Simulation summary

With mBEEF, we obtain for Hg3Mg2O5 in I4/mmm (remark: doubtful: it includes the strain energy of another functional's geometry) a formation energy per atom of -1.10 eV/atom.

Calculations on Ti3SbGa2N2 in P3m1 with rev-vdW-DF2 (remark: doubtful: it includes the strain energy of another functional's geometry) yield a formation energy per atom of -0.87 eV/atom.

Calculations on AlFe3Ge2 in Cmmm with PBEsol yield a volume per atom of 13.9 Å^3/atom.

With r2SCAN+SOC, we obtain for Cu2MgSe4Si in I-42m a formation energy per atom of -0.64 eV/atom.